hexagonal YMg3P3 (space group P63/mmc) was studied in r²SCAN, where its ΔEf equals -1.1 eV per atom.
orthorhombic MnAl2 (space group Pnma) was studied in r²SCAN, where its ΔEf equals -0.3 eV per atom.
Within r2SCAN+U, orthorhombic TlUWO6 (space group Imma) is found to have a ΔEf of -2.5 eV per atom.
Within r2SCAN+rVV10, monoclinic C10H12MnN2O6 (space group C2/c) is found to have a ΔEf of -0.6 eV per atom.
C10H9ClO2 (space group P-1) was studied in r2SCAN+rVV10, where its ΔEf equals -0.2 eV per atom.
NaPtPS4 (space group I4/mcm) was studied in r²SCAN, where its ΔEf equals -0.7 eV per atom.
monoclinic Rb3CmAt6 (space group C2) was studied in r2SCAN+rVV10, where its ΔEf equals -1.4 eV per atom.
Within r2SCAN+rVV10, monoclinic Mg2BeCl6 (space group C2/c) is found to have a ΔEf of -2.0 eV per atom.